DFT results

## RhCu2Be3 in P4/mmm, interstitial H
r2SCAN results
interstitial hydrogen binding energy: -0.64 eV
effective volume of one added hydrogen atom: 2.6 Å³
M_tot(host cell + one H atom) − M_tot(host cell): 0.00 μB

## Re23OsAl24Si24 in Amm2, interstitial H
r2SCAN results
interstitial hydrogen binding energy: -1.57 eV
effective volume of one added hydrogen atom: 3.2 Å³

## PtPd₃As₈ in P2₁/c, monoclinic, H interstitial
r2SCAN+rVV10 results
interstitial hydrogen binding energy: -0.98 eV
effective volume of one added hydrogen atom: 8.1 Å³
M_tot(host cell + one H atom) − M_tot(host cell): 0.00 μB

## CaScMg7Sn in Amm2, interstitial H
r2SCAN results
interstitial hydrogen binding energy: 0.95 eV
effective volume of one added hydrogen atom: -1.7 Å³
M_tot(host cell + one H atom) − M_tot(host cell): 0.52 μB

## ErAs in Fm-3m, interstitial H
r2SCAN results
remark: 4f moments left out
interstitial hydrogen binding energy: -0.97 eV
effective volume of one added hydrogen atom: 1.1 Å³
M_tot(host cell + one H atom) − M_tot(host cell): 0.00 μB

## SnHgCa in P6₃mc, hexagonal, H interstitial
r2SCAN results
remark: in a cell of 12 atoms
interstitial hydrogen binding energy: -0.87 eV
effective volume of one added hydrogen atom: 4.5 Å³

## Cu₂RuNi₉ in P-3m1, trigonal, H interstitial
r2SCAN results
interstitial hydrogen binding energy: -0.04 eV
effective volume of one added hydrogen atom: 2.0 Å³
M_tot(host cell + one H atom) − M_tot(host cell): -0.73 μB
decrease in total magnetic moment on adding one H atom: 0.73 μB

## Al₁₆Au₇As in Fm-3m, cubic, H interstitial
r2SCAN results
interstitial hydrogen binding energy: -0.67 eV
effective volume of one added hydrogen atom: 6.8 Å³
M_tot(host cell + one H atom) − M_tot(host cell): 0.00 μB

## ditungsten boride in Fddd, orthorhombic, H interstitial
r2SCAN results
interstitial hydrogen binding energy: -0.81 eV
effective volume of one added hydrogen atom: 2.6 Å³
M_tot(host cell + one H atom) − M_tot(host cell): 0.00 μB

## Ga₃Ni₂ in P-3m1, trigonal, H interstitial
r2SCAN results
remark: in a cell of 15 atoms
interstitial hydrogen binding energy: -0.76 eV
effective volume of one added hydrogen atom: 3.0 Å³

## Sn₂InRh in Cmce, orthorhombic, H interstitial
r2SCAN results
interstitial hydrogen binding energy: -0.26 eV
effective volume of one added hydrogen atom: 3.6 Å³
M_tot(host cell + one H atom) − M_tot(host cell): 0.00 μB

## In₃Zn₁₀Au₁₄Li in P6₃/mmc, hexagonal, H interstitial
r2SCAN results
interstitial hydrogen binding energy: -0.60 eV
effective volume of one added hydrogen atom: 4.8 Å³
M_tot(host cell + one H atom) − M_tot(host cell): 0.00 μB